First-principles data

a-InGaZnO4 at a low density of 5.24 g/cm³, O atom (neighbours Ga at 1.92 Å (which has 4 O), Ga at 1.94 Å (4 O), Zn at 2.00 Å (3 O), Zn at 2.34 Å (4 O); 2.68 Å from the defect) at an O vacancy (charge 0; the missing O was bonded to 2 In and 2 Zn; nearest metals In at 1.7 Å, Zn at 1.9 Å, In at 2.1 Å, Zn at 2.1 Å and Ga at 3.4 Å) | HSE06 ΔSCF on r²SCAN geometries (remark: not checked against measurements; a learned potential made the glass) | oxygen 1s core-level binding energy minus its mean value in the film without defects: 0.46 eV